Computed values

Task: estimate the MACE-MPA-0 (machine-learned potential) result for NiPb3O4 [R-3c, #167] (remark: without LO-TO splitting).
Answer: highest zone-center phonon frequency 498 cm⁻¹

Q: What does DFT (PBEsol) give for a sheet of NbMoS4 (+2% biaxial strain in its plane)?
A: The density of states within about 0.2 eV of the Fermi level is 0.481 states/eV per atom, the energy relative to the unstrained cell is 11.03 meV/atom and the mean in-plane stress, positive in tension is 2.941 N/m.